Computed values

compound; symmetry; case; theory; remark; result
Li2AuIn; F-43m; -; LDA; -; "near-Fermi-level density of states (DOS, window half-width ≈ 0.2 eV) 0.295 states/eV per atom; average Fermi velocity 10.78 10⁵ m/s"
cubic InAuZr; F-43m, cubic; -2.25% biaxial strain in (111), no Poisson relaxation; r2SCAN; -; "strain energy 21.32 meV/atom; mean in-plane normal stress in the tension-positive convention -7.090 GPa"
monoclinic FeNb3; C2/m, monoclinic; -; PBEsol; -; calculated energy band gap 0.00 eV
rhombohedral AgSr2Sb; R-3m, rhombohedral; -; HSE06; doubtful: it includes the strain energy of another functional's geometry; formation energy from the elements -0.76 eV/atom
cubic SnCuRhTi; F-43m, cubic; -; SCAN; -; volume 15.2 A^3/atom
orthorhombic VNbN2; Imm2, orthorhombic; +2.4% strain along the [001] axis, no transverse cell relaxation; PBEsol; -; "near-Fermi-level density of states (DOS, window half-width ≈ 0.2 eV) 0.165 states/eV per atom; average Fermi velocity 2.623 10⁵ m/s; orientationally averaged ρλ figure of merit 49.71 10⁻¹⁶ Ω m²; strain energy 9.973 meV/atom; σ (uniaxial, tension positive) 13.54 GPa"
GeAl2O4; Ama2; -; PBEsol; -; "one-third of the trace of the high-frequency dielectric tensor 3.367; directionally averaged long-wavelength refractive index 1.835"
rhombohedral barium hexafluoroiridate(IV) (BaIrF6); R-3m, rhombohedral; (11-20) plane strained biaxially by +1.5%; PBEsol; without LO-TO splitting; highest optical phonon frequency at Γ 607 1/cm